Calculated properties

With r2SCAN meta-GGA, we obtain for CuHfO3 (P21) an E_f of -2.48 eV/atom.
Calculations on Bi4O2(SO4)S3 (P-1) with r²SCAN+rVV10 yield an E_f of -1.09 eV/atom.
Calculations on CuZrSbO₅ (Cc) with r²SCAN+rVV10 yield an E_f of -2.12 eV/atom.
Calculations on BiMo₂O₇ (P2₁) with r²SCAN+rVV10 yield an E_f of -1.93 eV/atom.
With r²SCAN+U, we obtain for AlRuVO5 (P2/c) an E_f of -2.30 eV/atom.
With HSE06 hybrid DFT, we obtain for ordered Na₀.₈₇₅Li₀.₁₂₅CaAs (F4̄3m) an E_f of -0.97 eV/atom.
With r²SCAN+rVV10, we obtain for In2RuMoSe6 (P-1) (no spin) an E_f of -0.57 eV/atom.
With r2SCAN meta-GGA, we obtain for LaIn3O6 (P21/c) an E_f of -2.30 eV/atom.
Calculations on Mo₅Ga₂ (Pmmm) (non-spin-polarized) with r2SCAN meta-GGA yield an E_f of -0.15 eV/atom.
With r2SCAN meta-GGA, we obtain for LiPtSb (P6₃/mmc) an E_f of -0.64 eV/atom.
With r2SCAN meta-GGA, we obtain for Y₂Pt₅Bi (P3̄m1) an E_f of -0.84 eV/atom.
With r2SCAN meta-GGA, we obtain for Ti2MnIr (Pm) an E_f of -0.46 eV/atom.